| Compound | Space group | System | Method | Remark | Result |
|---|---|---|---|---|---|
| the reaction Rh(CH2CHCHCH2)(Cp)* → Rh(cyclo[CCHCHCHCH])(CH2CHCHCH2)* + H* on Rh(111) precovered with 5.7 NH per nm² | - | 1.57 nm² cell | harmonic transition-state theory on rev-vdW-DF2 | this method missed its lab check on clean surfaces' barriers; may be too fast, as any rise to the separated fragments isn't counted | log10 of the reaction probability per collision from the gas (300 °C, if the layer doesn't block it) -0.1 |
| In1 P1 | - | substitutional Sb impurity at the In site ($\mathrm{Sb_{In}}$), net magnetization 0 μB (q = +2), 1 μB (q = +1) | HSE06 | from an extrapolated curve; such barriers missed their lab check, and real ones can be far lower | classical capture barrier from the configuration-coordinate curves (electron capture at charge +2) 0.05 eV |
| hexagonal Al1 C1 Ta2 | P6$_3$/mmc, No. 194 | La diffusing by the vacancy mechanism, occupying the Al lattice site, associated with a missing Al atom | RPBE on r2SCAN geometries | not checked against measurements; an upper bound; activation energies built on it missed their lab check | migration barrier (within the (001) plane) 1.11 eV; top of the highest hop in which the guest moves (above the lowest guest-vacancy pair) 0.27 eV |
| GaP (F-43m) with Zn on 1.56% of the Ga sites (3.9×10²⁰ cm⁻³) | - | periodic array of neutral dopants, at the undoped r2SCAN lattice, no spin-orbit coupling | r2SCAN | not checked against measurements | band velocity relative to the undoped band's (corrected for the array's band folding, at the Fermi surface) 0.97; spectral weight kept by the unfolded band (at the Fermi surface) 94 %; share of the band on Zn (at the Fermi surface) 1.8 %; share of the band on the replaced atom before doping (at the Fermi surface) 0.4 % |
| hydroxylated monoclinic HfO2(-111), with 2.3 terminal OH and 2.3 bridging OH per nm² | - | band of the Mo-O stretch of O bonded to Hf and Mo (one mode per cell) at the reacting site after the step O-MoO2Cl* + H2O → O-MoO2(OH)* + HCl (earlier: MoO2Cl2 binds at O-H and loses Cl as HCl), 1.3 nm² cell | PBEsol | the product may have lower forms | mean length of the stretching bonds 1.786 Å |
| a-In–Ga–Zn–O with cation ratio In:Ga:Zn = 2:1:1 | - | O atom (bonded to 1 In and 2 Ga; 3.89 Å from the defect) at an O vacancy holding one H (charge -1; as H on metal; the missing O was bonded to 1 In, 1 Ga and 1 Zn; nearest metals Ga at 1.5 Å, In at 1.9 Å, Zn at 2.4 Å, Ga at 3.4 Å and Ga at 3.6 Å) | HSE06 on r2SCAN geometries | such values missed their lab check; a learned potential made the glass; it may ionize in a larger cell; metals trap two of the electrons, and in HSE06 such forms are almost never as stable as charge +1 | quadrupole coupling C_Q of ¹⁷O 5.39 MHz |
| a-In–Ga–Zn–O with cation ratio In:Ga:Zn = 5:1:3 | - | Ga atom (bonded to 4 O; to 5 O without the defect; 3.18 Å from the defect) at interstitial H (charge -1; as a hydroxyl; nearest metals Zn at 2.4 Å, Zn at 2.5 Å, In at 2.7 Å, In at 3.0 Å and Zn at 3.1 Å) | r2SCAN | such values missed their lab check; a learned potential made the glass; it may ionize in a larger cell; metals trap two of the electrons, and in HSE06 such forms are almost never as stable as charge +1; the sign means little, as η is near 1 | quadrupole coupling C_Q of ⁷¹Ga -11.6 MHz; field-gradient asymmetry η 0.94 |
| tetragonal Al3 Ti1 | I4/mmm, No. 139 | Br trapped at a vacancy of Al, most stable of the nonequivalent Al vacancy sites | r2SCAN | not checked against measurements | log10 of the vacancies per host atom needed to trap half of the Br (100 °C) -70.0; log10 of the vacancies per host atom needed to trap half of the Br (400 °C) -38.6; log10 of the vacancies per host atom needed to trap half of the Br (800 °C) -24.1 |
| cubic B1 N1 | F$\bar{4}$3m, No. 216 | Be on B's site at the perfect screw dislocation, 1/2⟨110⟩ Burgers vector, ⟨110⟩ line direction, most stable core configuration found, defect spacing 10.2 Å along the line | r2SCAN | this method missed its lab check in Si | binding energy to the dislocation (positive if they attract, charge -1) 0.71 eV |
| cubic Ag | Fm$\bar{3}$m, No. 225 | Al diffusing by the vacancy mechanism, occupying the Ag lattice site, associated with a missing Ag atom | RPBE on r2SCAN geometries | the same calculation in r2SCAN missed its lab check on differences between solutes | activation energy of diffusion with equilibrium vacancies 1.04 eV; activation energy of diffusion at a fixed vacancy concentration 0.41 eV |
| a shorted capacitor of wurtzite Al0.67Sc0.33N (0001) on Mo(110) and under W(110) | - | 8 cation planes thick, ordered alloy with zigzag chains of the rarer cation, bcc Mo and bcc W strained to fit the film, abrupt single-domain model | PBEsol on r2SCAN+rVV10 geometries | not checked against measurements | difference between the polarities in the two interfaces' mean electron barrier (polarized up minus down) 0.10 eV; energy difference between the polarities (polarized up minus down) -0.18 J/m² |
| a Ge dangling bond (backed by two Si and one Ge) with added OH near the interface of SiO2 on relaxed Si0.5Ge0.5(001) | - | 0.9 Å into the Si0.5Ge0.5 from interface 1 | r2SCAN | one site in one model; this method missed its lab check | O-H bond length (charge state 0) 0.964 Å; harmonic O-H stretch wavenumber (charge state 0) 3792 cm-1; anharmonic O-H stretch wavenumber (charge state 0) 3623 cm-1; harmonic O-D stretch wavenumber (charge state 0) 2761 cm-1; anharmonic O-D stretch wavenumber (charge state 0) 2670 cm-1 |
| AlN(10-10), with one NH2 on each top Al and one H on each top N, after replacing 6.5 NH2 per nm² by Br | - | 0.93 nm² cell | r2SCAN+rVV10 | - | shift of the vacuum level from the unmodified surface (against the potential deep in the slab) 2.34 eV |
| wurtzite Zn0.67Mg0.33O with Ti on 4.17% of the cation sites and compensating vacancies on 4.17% of the cation sites | - | stress-free, one quasi-random Zn28Mg16Ti2O48 cell | LDA | not checked against measurements | electromechanical coupling kt² 20.4 % |
| HF-mediated Ge–O bond scission in the SiGe model cluster Ge(SiH$_3$)$_3$-OH in water | - | microsolvated by 3 additional H2O, c(etchant) = 1 mol/L, direct path without an adduct | r2SCAN-D4/SMD//B3LYP-D4 | this method missed its lab check; the change with temperature is unreliable | log10 of the Eyring rate per bond in s⁻¹ (80 °C, 1 mol/L of etchant) 2.3 |
| (101)-oriented alpha-cristobalite SiO$_2$ with a silanol number of 4.9 OH/nm2 (all single silanols) | - | reaction O-InEt2* + NH3 → O-InEt(NH2)* + C2H6 (co-reactant's ligand exchange; following O-H* + InEt3 → O-InEt2* + C2H6; the grafted In is bonded to one O and one OH of the surface), A$_{cell}$ = 1.63 nm² | r2SCAN+rVV10 | - | highest occupied level of the slab (before the step, relative to vacuum) -5.93 eV; lowest unoccupied level of the slab (before the step, relative to vacuum) -1.36 eV; change in the cell's outward dipole (at the transition state, from the surface before the step) 0.53 e Å |
| amorphous In-Ga-Zn oxide (In:Ga:Zn = 1:3:2) | - | O atom (bonded to 1 In and 3 Zn; to 1 In and 2 Zn without the defect; 3.14 Å from the defect) at an O vacancy (charge 0; the missing O was bonded to 2 In and 2 Zn; nearest metals Zn at 1.4 Å, In at 1.8 Å, Zn at 2.3 Å, In at 3.1 Å and Zn at 3.2 Å) | r2SCAN | not checked against measurements; a learned potential made the glass; with the core hole its sign may differ | initial-state O 1s binding-energy shift (relative to its element's mean in the defect-free film) 0.47 eV; initial-state O 1s binding-energy shift (relative to the same atom without the defect) 0.39 eV |
| attack by H$_2$O$_2$, with retention of its O–O bond, that ruptures the Zr–O bond of a Zr(OH)$_3$-OZr(OH)$_3$ cluster representing ZrO$_2$ in aqueous medium | - | microsolvated by 3 extra waters, 1 mol/L etchant, metal binds the entering ligand first | LC-ωPBE-D3(BJ)/SMD//B3LYP-D4 | this method missed its lab check; the change with temperature is unreliable; the metal has fewer neighbors than in many solids, so may react far more easily than its film; the metal may hold too few waters; ωB97M-V's barriers on metals are below measured ones; forms with a further bridge, which can be much lower, were left out | log10 of the Eyring rate per bond in s⁻¹ (80 °C, 1 mol/L of etchant) 4.9 |
| amorphous In-Ga-Zn oxide (In:Ga:Zn = 3:1:1) | - | O atom (bonded to 2 In and 1 Zn; 3.91 Å from the defect) at an O vacancy with one H 3.9 Å away (charge +1; as H on metal; the missing O was bonded to 1 In and 3 Zn; the metals nearest to the vacant site are Zn at 2.0 Å, Zn at 2.1 Å, Zn at 2.4 Å, In at 2.5 Å and In at 3.0 Å) | HSE06 on r2SCAN geometries | such values missed their lab check; a learned potential made the glass | quadrupole coupling C_Q of ¹⁷O 5.12 MHz |
| gas-phase conversion of SiCl$_4$ to SiCl$_3$OCH$_2$CH$_3$ via protonolysis by CH$_3$CH$_2$OH with release of HCl | - | - | ωB97M-V//ωB97X-D3(BJ) | this method missed its lab check on activation energies; part of the path wasn't followed, so the barrier may be higher | activation enthalpy at 298 K (from separated reactants, singlet path) 57.3 kJ/mol |
| amorphous Ga-Zn-O with Ga:Zn = 5:1 | - | O atom (bonded to 3 Ga; 3.88 Å from the defect) at an O vacancy holding one H (charge +1; as H on metal; the missing O was bonded to 2 Ga and 1 Zn; nearest metals Ga at 1.8 Å, Ga at 2.2 Å, Zn at 2.4 Å, Ga at 2.9 Å and Ga at 3.1 Å) | r2SCAN | not checked against measurements; a learned potential made the glass; without the cell's charged background, about 0.2 eV higher per unit of positive charge; with the core hole its sign may differ | initial-state O 1s binding-energy shift (relative to its element's mean in the defect-free film) 0.29 eV; initial-state O 1s binding-energy shift (relative to the same atom without the defect) 0.09 eV |
| amorphous In-Ga oxide (In:Ga = 1:2) | - | 11 O atoms (those within 4 Å of the defect) at an O vacancy (charge +2; the missing O was bonded to 2 In and 1 Ga; nearest metals In at 2.2 Å, In at 2.3 Å, Ga at 2.8 Å, Ga at 3.3 Å and Ga at 3.5 Å) | r2SCAN | not checked against measurements; a learned potential made the glass; includes a lasting rearrangement of the glass; without the cell's charged background, about 0.2 eV higher per unit of positive charge | mean initial-state O 1s binding-energy shift (relative to the same atoms without the defect) 0.10 eV |
| Si(100)-(2×1), with one OH and one H on each dimer, and every OH on the same side of the row | - | surface O atom (bonded to Si, and to Si of the adsorbate; 0.1 Å below the adsorbate-free surface's top heavy atom; one of 2 alike) beside the adsorbed product of the step O-H* + O-SiH2Cl* → (O)2SiH2* + HCl (earlier: SiH2Cl2 binds at O-H and loses Cl as HCl), coverage 0.85 per nm² | HSE06 ΔSCF on r2SCAN+rVV10 geometries | its lab check passed, but had no case like this; the surface is metastable, as it has a lower form; the product may have lower forms | core-level O 1s binding energy (from the vacuum level of the adsorbate-free surface, calibrated to one measured line) 535.98 eV |
| surface reaction HfI$_4$* + SiI$_3$* → HfI$_3$* + SiI$_4$* on the Si-terminated HfSi(210) surface (axes b < c < a) | - | - | rev-vdW-DF2 | close to its periodic image, so may depend on the cell's size; the barrier may be too low, as DFT didn't follow the whole path; a much lower path may exist | Hf-I distance in the transition state (breaking bond) 3.97 Å; I-Si distance in the transition state (forming bond) 3.12 Å; magnitude of the transition state's imaginary frequency (rigid slab) 33 cm-1; net Bader charge on the adsorbate in the transition state -1.15 e; zero-point correction to the forward barrier 0.00 eV |